Calculated properties

When type-II clathrate Si is calculated with DFT-r2SCAN, the nearest neighbours (Si–Si) is 2.34 Å.

When Ga4 La1 Mn1 (Cmcm) is calculated with DFT-r2SCAN, the nearest neighbours (Mn–Ga) is 2.49 Å, the nearest neighbours (Ga–Ga) is 2.56 Å and the nearest neighbours (La–Ga) is 3.07 Å.

We ran r²SCAN+rVV10 on C$_{11}$H$_{12}$O$_{5}$ (P$\bar{1}$) and found that its nearest neighbours (C–H) is 1.09 Å, its nearest neighbours (C–O) is 1.20 Å and its nearest neighbours (C–C) is 1.50 Å.

We ran DFT-r2SCAN on Ca1 S8 Ti4 (R$\bar{3}$m) and found that its nearest neighbours (Ti–S) is 2.43 Å and its nearest neighbours (Ca–S) is 2.78 Å.

When Ag14Sn2Te9 (P-1) is calculated with r²SCAN+rVV10, the nearest neighbours (Ag–Te) is 2.78 Å, the nearest neighbours (Ag–Ag) is 2.80 Å and the nearest neighbours (Sn–Te) is 2.97 Å.

We ran DFT-r2SCAN on Na3 O5 Tc1 (P3$_{1}$21) and found that its nearest neighbours (Tc–O) is 1.76 Å and its nearest neighbours (Na–O) is 2.29 Å.

We ran r²SCAN+rVV10 on Ga1 Sn1 Sr2 Te5 (Cmc2$_{1}$) and found that its nearest neighbours (Ga–Te) is 2.59 Å, its nearest neighbours (Sn–Te) is 2.87 Å and its nearest neighbours (Sr–Te) is 3.32 Å.

We ran DFT-r2SCAN on Ni1 Si1 Zr4 (P4/mcc) and found that its nearest neighbours (Ni–Ni) is 2.64 Å, its nearest neighbours (Si–Si) is 2.64 Å and its nearest neighbours (Zr–Ni) is 2.77 Å.